First-principles data

Calculations on RuHCl<sub>3</sub> adsorbed on the Al/Ru-terminated RuAl(110) surface with rev-vdW-DF2 (remark: this method missed its lab check) yield a formation energy with Ru(s), HCl(g) and H<sub>2</sub>(g) as reference states of -3.06 eV.
With TASK, we obtain for C on O's site with added H near the interface of amorphous Al2O3 on β-Ga2O3(-201) (0.8 Å into the β-Ga2O3 from interface 1) (remark: one site in one model; the passivant doesn't stay bonded at the defect; includes a wider rearrangement of the stack; an unsure charge correction; the same calculation in HSE06 missed its lab check) a (+5/+1) charge transition level above the VBM of β-Ga<sub>2</sub>O<sub>3</sub> of 2.01 eV.
With PBEsol, we obtain for a Pt<sub>i</sub> center in rutile tin dioxide (P4<sub>2</sub>/mnm) (at the global minimum of its migration energy profile) (remark: not checked against measurements) a minimum eigenvalue of the elastic dipole tensor P(q = +2), electron chemical potential at the VBM (positive for a defect that expands the host) of 7.5 eV, a middle principal elastic dipole moment at charge +2, Fermi level at VBM (sign convention: positive expands the crystal) of 18.0 eV and a maximum principal elastic dipole, charge +2, E<sub>F</sub> − E<sub>VBM</sub> = 0 (positive for expansion) of 25.8 eV.
Calculations on an O vacancy near the interface of HfO2/SiO2 on Si0.75Ge0.25(001) strained to Si (0.7 Å into the amorphous SiO2 from interface 1, the upper (001) face of Si0.75Ge0.25 against SiO2, total charge 0, reaction: Si-Si + HF → Si-F + H-Si) with HISS (remark: one path at one site in one model; the products have a lower arrangement; not checked against measurements) yield a ΔE<sub>FS</sub> vs. neutral site + HF(g) of -1.92 eV.
Calculations on interstitial Ag at the Cd core of the Frank partial of interstitial type in cadmium telluride (F-43m) (partial with b = 1/3⟨111⟩ bounding a (111) stacking fault, ξ ∥ ⟨110⟩, lowest-energy core of those found, 1 defect per 18.5 Å of line length) with HSE06 on r2SCAN geometries (remark: the same calculation in r2SCAN missed its lab check in Si; includes the potential of a charged line, which depends on the cell) yield a dislocation binding energy of the defect with charge +1, positive if attractive of 0.60 eV.
Calculations on an ordered monolayer of the alcohol C4H10O (R-OH → RO* + ½ H2, R = butyl) on clean TiN(100) (surface density 3.74 molecules per nm², 1 in each cell) with rev-vdW-DF2 (remark: not checked against measurements) yield an average reaction energy per adsorbate (uncoated surface and gas as reference, negative = favourable) of -1.57 eV, a monolayer formation energy per unit area from the uncoated surface and the gas (negative if favourable) of -5.9 eV/nm² and a surface work function prior to functionalisation of 3.20 eV.
Calculations on an O atom (bonded to 2 Ga and 1 Zn at 1.89 to 1.97 Å) in amorphous gallium zinc oxide with an atomic Ga:Zn ratio of 1:2 (non-defective cell, melt-quench realization 5) with r2SCAN with semicore states (remark: such values missed their lab check; a learned potential made the glass) yield a ¹⁷O C_Q of 4.19 MHz.
With PBEsol at r2SCAN's lattice, we obtain for Mg<sub>Zr</sub>-N<sub>O</sub> in baddeleyite (zirconia) (C1-symmetric defect at the 3-fold O site, q = +3) an average distance between the defect N atom and 2 neighboring O atoms of 1.274 Å.
Calculations on densified a-SiO<sub>2</sub> with one extra Mo atom (charge state q = +1, arithmetic mean over cells) with r²SCAN (remark: not checked against measurements; the glass is a bond-switching model; an electronic state is unsure) yield a migration energy barrier to a distance of 10 Å, referenced to the lowest site of 1.34 eV.
Calculations on N trapped at a vacancy of Ru in TiRu (Pm-3m) (1 Ru and 4 Ti around the nitrogen atom) with r²SCAN yield a lowest of the three local vibrational mode energies of N (host atoms fixed) of 69 meV, an energy quantum of the second-highest of the three localised nitrogen vibrations with the host held fixed of 69 meV and a highest vibrational mode energy ħω of N (host atoms fixed) of 71 meV.
With RPBE on r2SCAN geometries, we obtain for dissolved Li in rhodium silicide (Pnma) (chemical-potential range limited by precipitation of the pure elements or by vacancies forming spontaneously, without other compounds as competing phases) (remark: not checked against measurements) an equilibrium interstitial diffusion activation energy Q in the Rh-rich limit, measured from its lowest-energy site of 2.18 eV and an equilibrium interstitial diffusion activation energy Q in the Si-rich limit, measured from its lowest-energy site of 2.14 eV.
With r2SCAN with semicore states, we obtain for a Zn atom (bonded to 4 O at 1.95 to 2.11 Å) in amorphous gallium zinc oxide with an atomic Ga:Zn ratio of 2:1 (non-defective cell, melt-quench realization 5) (remark: such values missed their lab check; a learned potential made the glass) a ⁶⁷Zn quadrupolar coupling constant C_Q of 26.4 MHz.
Calculations on the mean spectrum of 8 random O atoms in amorphous InGaZnO4 (cooled at 270 K/ps) (defect-free, quenched sample 8, 1 eV broadening, energy scale calibrated to ZnO's measured peak) with LAK with a full core hole on r2SCAN geometries (remark: such values missed their lab check; a learned potential made the glass) yield an O K-edge XANES onset energy at σ = 0.25 Mb of 531.73 eV, an O K-edge absorption centroid position in the 528–548 eV window of 538.31 eV, an O K-edge XAS peak position (1st of 2 peaks) of 533.6 eV and an O K-edge XAS peak position (peak 2 of 2) of 537.8 eV.
Calculations on solid Zr(C6H10NO)2(NEt2)2 (C6H10NO has SMILES CN=C(C)C=C(C)[O-]) (C2/c molecular crystal with 2 formula units in the primitive unit cell) with rev-vdW-DF2 yield a lowest optic mode frequency at the Brillouin-zone centre of 23 cm-1.
Calculations on Al<sub>Si</sub>-Li<sub>i</sub> in diamond cubic silicon (Fd-3m) (charge state 0, C_3v symmetry) with PBEsol at r2SCAN's lattice yield a length of the Li–Al bond at the defect center in a supercell of 64 lattice sites with single-k-point sampling of 2.450 Å and a mean bond length d_Al–Si from the defect Al to its 4 nearest Si atoms (64-atom host supercell, 1×1×1 k-mesh) of 2.435 Å.
With r2SCAN with semicore states, we obtain for a Ga atom (bonded to 4 O at 1.87 to 1.99 Å) in amorphous In-Ga oxide (In:Ga = 1:5) (defect-free, quenched sample 3) (remark: such values missed their lab check; a learned potential made the glass) a C_Q(⁷¹Ga) of 33.6 MHz.